DFT results

aqueous-phase conversion of [Hf(HO₂)(O₂)(OH)₃(H₂O)]²⁻ to [Hf(HO₂)₂(O₂)(OH)₂]²⁻ with uptake of one H₂O₂ and release of 2 H₂O, ligand, in any protonation state: peroxide
functional: ωB97M-V/SMD//B3LYP-D4 with 12 explicit outer waters plus a DLPNO-CCSD(T) correction found without them
remark: not checked against measurements, and ωB97M-V/SMD's mean absolute error on binding constants is 1.8 log units
log K at 25 °C: 3.1